DFT results

Q: What does EAM (force field) give for Pt₃Cu₂Al in Cmmm, orthorhombic (remark: doubtful: it relaxed to a cell whose proportions differ from the given one's by over 8%)?
A: The softest optical mode frequency at q = 0 (negative if unstable) is 74.84 cm-1.

Q: What does DFT-LDA give for BaHgSi in P6₃/mmc, hexagonal?
A: The softest optical mode frequency at q = 0 (negative if unstable) is 58.16 cm-1.